compound	space group	system	theory	remark	result
(100) Al₅Ti₂ surface	C2/m	slab thickness = 17.0 Å	DFT-r2SCAN	-	E_vac − EF 3.69 eV
La6P5S	C2/m	(010) surface, 12.6 Å film	DFT-r2SCAN	-	mean density of states in a window of roughly ±0.2 eV centred on EF 0.278 states/eV per atom
NbTiO₄	-	(110) thin film, ~7 Å slab cut parallel to {100} of the tetragonal parent structure, with S occupying the outermost O sites	DFT-PBEsol	-	E_vac − EF 5.62 eV
rock-salt HfC	-	Cr_Hf, on 1 of 16 sublattice sites	DFT-HSE06	-	mean density of states in a window of roughly ±0.4 eV centred on EF 0.133 states/eV per atom; DOS spin polarization near EF 19.99 %; largest local magnetic moment (spin contribution) 2.690 μ_B
(100) NiFeTi₄ surface	Cmmm	slab thickness = 8.4 Å	DFT-r2SCAN	-	mean density of states in a window of roughly ±0.2 eV centred on EF 0.928 states/eV per atom
IrCo5	Cm	(010) surface, 6.4 Å film	DFT-HSE06	-	computed band gap 0.00 eV
BiHfMg	P4/nmm	-	DFT-PBEsol	-	average volume per atom 23.4 Å^3/atom
(101̄0) Ga₃RhCa₃Ge₂ surface	P6̄2m	slab thickness = 11.9 Å	DFT-r2SCAN	-	γ_surf 0.95 J/m^2
(001) PtV₂ surface	Fmmm	slab thickness = 17.6 Å	DFT-HSE06	-	mean density of states in a window of roughly ±0.2 eV centred on EF 0.851 states/eV per atom
antiperovskite Sr3SnO	Pm-3m	Si substituting for Sn, 1 in 7	BEEF-vdW	-	computed E_LUMO − E_HOMO 0.000 eV
MnPd2O6	P-31m	sheet, 1 layer	rVV10	-	ionization potential (IP) 7.79 eV
(110) Pt₂HfMgSb₂ surface	I4̄2d	slab thickness = 6.7 Å	HISS	-	computed band gap 0.17 eV
SnPd₆La₂	P3̄	Pdᵢ×, simulation box of 27 atoms	DFT-r2SCAN	doubtful: the average over energy may be far from the value at the Fermi level itself, and can even change the other way	mean density of states in a window of roughly ±0.4 eV centred on EF 0.466 states/eV per atom
Al₂Cu₄HfSr	P6̄m2	V_Sr×, simulation box of 32 atoms	r²SCAN+D3(BJ)-ATM	-	mean density of states in a window of roughly ±0.4 eV centred on EF 0.438 states/eV per atom
Hg₂CrCs₂Br₄	I4/mmm	Al_Hg, on 1 of 8 sublattice sites	DFT-HSE06	-	total spin magnetic moment of the cell 17 μ_B; largest local magnetic moment (spin contribution) 3.929 μ_B
NiAs-type TiSe	-	Pt_Ti, on 1 of 18 sublattice sites	DFT-PBEsol	-	mean density of states in a window of roughly ±0.4 eV centred on EF 0.682 states/eV per atom
InAu₃Y₃Mg₂	Cm	-	HSEsol	-	mean density of states in a window of roughly ±0.4 eV centred on EF 0.536 states/eV per atom
MgIrRhAl	F-43m	(110) surface, 10.7 Å film	optB88-vdW	doubtful	mean density of states in a window of roughly ±0.2 eV centred on EF 0.448 states/eV per atom
(001) Au₂Mg₄Ca surface	P4₂/mnm	slab thickness = 6.7 Å	DFT-r2SCAN	-	computed band gap 0.00 eV
WSTe	Imm2	sheet, 2 layers	r²SCAN+D3(BJ)	-	conduction-band effective mass 0.44 m0
Mo₂W₃Ta₂	C2/m	Nᵢ×, relative to the pure elements, supercell of 28 atoms	DFT-PBEsol	-	energy of formation -0.45 eV
Al₃In₅P₇Sb	Pm	As_P (site 7 of 7), on 1 of 14 sublattice sites	DFT-PBEsol	-	computed max. energy gap near EF 0.643 eV; computed E_LUMO − E_HOMO 0.643 eV
PbMg₂SiP₄	I4̄	-	DFT-r2SCAN	-	polycrystalline shear wave velocity 2.934 km s⁻¹; Debye characteristic temperature from elastic data 340.6 K
CaSr₂NAs	Imma	C_As, on 1 of 6 sublattice sites	DFT (LDA)	doubtful	computed max. energy gap near EF 0.342 eV
InGa2Te3	C2/m	-	OFR2	-	computed band gap 1.13 eV
A15 AuZr₃	-	V_Au×, 32-atom simulation cell, Zr-rich chemical potentials	DFT-PBEsol	-	energy of formation 2.74 eV
V₂Se₃	C2/m	ultrathin sheet, 2 ML	SOGGA	doubtful: the average over energy may be far from the value at the Fermi level itself, and can even change the other way	mean density of states in a window of roughly ±0.2 eV centred on EF 0.434 states/eV per atom
Ga₂In₄PAs₅	Pm	As_Ga× (site 1 of 2), simulation box of 24 atoms	DFT-PBEsol	-	computed E_LUMO − E_HOMO 0.000 eV
Al₂Ag₃NiTi₆	I4mm	-	MACE-MPA-0 (machine-learned potential)	-	Voigt–Reuss–Hill shear modulus 45.45 GPa; polycrystalline Young's modulus (Hill) 121.7 GPa; highest zone-center phonon frequency of the computed cell 315.9 cm⁻¹; ΔH_mix relative to Ti₃Ni₂Al (P4/mmm) and Ti₃Ag₂Al (P4/mmm) 25.45 meV per atom; νH 0.339; longitudinal sound velocity vl (polycrystalline) 5.496 km s⁻¹
Zn₄Pd₅Sc	P4/mmm	-	r²SCAN+SOC	doubtful: it includes the strain energy of another functional's geometry	formation enthalpy -0.65 eV atom⁻¹
Ni₂MgO₅	C222₁	-	r²SCAN+rVV10	-	largest local magnetic moment (spin contribution) 1.009 μ_B
(100) Ti₂TaSi₃ surface	P2/m	slab thickness = 5.6 Å	DFT-HSE06	-	E_vac − EF 3.52 eV